First-principles data

Task: estimate the r2SCAN+rVV10 result for the reaction Ru(C6H6)(chd·H)* + H2 → Ru(chd·H)(H2)* + C6H6 (with the co-reactant's H-H bond parted) on amorphous HfO2 at 6.7 OH·nm⁻² bearing the O-Ru(C6H6)(chd·H)* species left when Ru(C6H6)(chd) reacts with O-H* and the H goes onto the chd ring (lateral cell area: 1.19 nm²) (remark: not checked against measurements; a structure isn't fully relaxed; one patch of a glass that a learned potential made).
Answer: ΔE_rxn (separated reactants → adsorbed products) -0.53 eV, reaction energy including product desorption, relative to the separated reactants 0.26 eV and desorption energy of the gaseous by-product 0.80 eV

Task: estimate the HSE06-D3(BJ)//r2SCAN+rVV10 result for the reaction Cl* + HfCp(NMe2)3 → NMe2* + Hf(C5H5)Cl(NMe2)2 (HfCp(NMe2)3 = (cyclopentadienyl)tris(dimethylamido)hafnium) on α-cristobalite SiO2(101) with 4.9 Cl per nm² (1.63 nm² cell) (remark: not checked against measurements).
Answer: ΔE_rxn (separated reactants → adsorbed products) -1.62 eV, reaction energy including product desorption, relative to the separated reactants -1.10 eV and desorption energy of the gaseous by-product 0.52 eV

Q: What does r2SCAN+rVV10 give for the reaction C4H4N* + H2 → pyrrole + H* at a full inhibitor layer of pyrrole (bound by pyrrole → C4H4N* + ½ H2; 4.7 per nm²) on bare W(110) (1.48 nm² cell) (remark: this method missed its lab check on layers' densities and losses)?
A: The ΔE_rxn (separated reactants → adsorbed products) is -1.40 eV, the reaction energy including product desorption, relative to the separated reactants is 0.14 eV and the desorption energy of the gaseous by-product is 1.54 eV.

Task: estimate the rev-vdW-DF2//r2SCAN+rVV10 result for the reaction [C3H7O]* + HfCp(NMe2)3 → NMe2* + [C3H7O]Hf(C5H5)(NMe2)2 (HfCp(NMe2)3 = (cyclopentadienyl)tris(dimethylamido)hafnium) at a full inhibitor layer of isopropanol (bound by iPrOH → C3H7O* + ½ H2; 3.4 per nm²), less one molecule per cell, on bare copper(111) (lateral cell area: 1.48 nm²) (remark: not checked against measurements).
Answer: ΔE_rxn (separated reactants → adsorbed products) -0.76 eV and reaction energy including product desorption, relative to the separated reactants -0.05 eV